At the HSE12s level, Zr6RuTeSe [P-6] shows a longitudinal wave speed cL in a polycrystal of 5.331 km s⁻¹, a polycrystalline transverse sound velocity of 2.951 km s⁻¹ and a Debye temperature derived from elastic moduli of 357.6 K.
According to PBEsol+DMFT, a (100)-cut slab of LaVO₃ (~8 Å thick, outermost O replaced by Se) has a maximum PM-phase persistent d-shell moment of 1.910 μ_B and a maximum equal-time d-shell moment of 2.208 μ_B.
According to PBEsol, Ta_W (site 2 of 3) in V₆W₅Mo [C2/m, No. 12] (1/10 substitution) has a N(E) within ~0.4 eV of EF of 0.938 states/eV per atom.
According to optPBE-vdW, SnTe₅ (100) [P2/m, No. 10] (21.9 Å thick) has a N(E) within ~0.2 eV of EF of 0.674 states/eV per atom.
At the SCAN0 level, TiPdPb [F4̄3m, No. 216] shows a computed largest gap near EF of 1.373 eV and a computed E_gap (HOMO-LUMO) of 1.373 eV.
At the r2SCAN+SOC level, Sc_Zr in MgZr₂ [C2/m, No. 12] (1/24 substitution) (remark: doubtful: it includes the strain energy of another functional's geometry) shows a substitution energy of -0.23 eV.
At the r2SCAN+SOC level, Nb_Ti in Mg₂TiIr₅B₂ [P4/mbm, No. 127] (1/4 substitution) shows a N(E) within ~0.4 eV of EF of 0.190 states/eV per atom.
At the HSE06 level, Sc₄Zr₂Al₂SiC [I4/mmm, No. 139] shows a computed energy band gap of 0.00 eV.